## low-density amorphous structure of InGaZnO4 at 5.53 grams per cubic centimetre, O atom (bonded to 2 In and 2 Zn; 3.26 Å from the defect) at an O vacancy (charge 0; the missing O was bonded to 3 In; nearest metals In at 1.8 Å, In at 2.3 Å, In at 2.3 Å, Ga at 3.6 Å and Zn at 3.6 Å)
DFT-r2SCAN results
remark: such values missed their lab check; a learned potential made the glass
NQCC C_Q for ¹⁷O: -1.89 MHz
asymmetry parameter of the nuclear quadrupole interaction: 0.09